DFT results

With rev-vdW-DF2, we obtain for ZrSnSe4 (P2/m) a formation energy from the elements of -0.8 eV/atom. With PET-OMAD-S (machine-learned potential), we obtain for B2NAs (P3m1) a mean atomic volume of 10 Å3/atom.